Computed values

## cubic yttrium oxide, Fe substituting for Y (FeY), charge +2, spin 3/2, on the Y site with 6 O at a mean 2.28 Å, about S6 symmetry, nucleus: Y with 6 O at 2.21 to 2.42 Å, 3.47 Å from the atom with the most spin, mean of 6 alike
PBEsol on HSE06 geometries results
remark: hardly checked against measurements for such a metal; the isotropic part lacks core polarization
isotropic hyperfine constant a of yttrium-89: -2.66 MHz
Y-89 axial HFCC b (A∥ = a_iso + 2b): -0.54 MHz

## zircon (ZrSiO4), Y substituting for Zr (YZr), charge 0, spin 1/2, about C1 symmetry, nucleus: Y with 8 O at 2.22 to 2.39 Å, part of the defect, 4.83 Å from the atom with the most spin
r2SCAN on HSE06 geometries results
remark: the defect's images may have set the spin's place; the isotropic part lacks core polarization
isotropic hyperfine constant a of yttrium-89: -1.79 MHz
Y-89 axial HFCC b (A∥ = a_iso + 2b): -0.94 MHz

## wurtzite aluminum nitride, Y-vacancy pair (YAl–VN), charge -2, spin 1/2, about Cs symmetry, nucleus: Y with 4 N at 2.22 to 2.90 Å, part of the defect and with the most spin
DD-PBE0 on HSE06 geometries results
remark: hardly checked against measurements for such a metal; the orbital term is left out, and may be large; the isotropic part lacks core polarization
isotropic hyperfine constant a of yttrium-89: -20.7 MHz
Y-89 axial HFCC b (A∥ = a_iso + 2b): -12.6 MHz

## rutile tin dioxide (P4_2/mnm), Y substituting for Sn (YSn), charge 0, spin 1/2, about Cs symmetry, nucleus: Y with 6 O at 2.13 to 2.38 Å, part of the defect, 2.38 Å from the atom with the most spin
PBEsol on HSE06 geometries results
remark: the isotropic part lacks core polarization
isotropic hyperfine constant a of yttrium-89: 2.84 MHz
Y-89 axial HFCC b (A∥ = a_iso + 2b): 0.08 MHz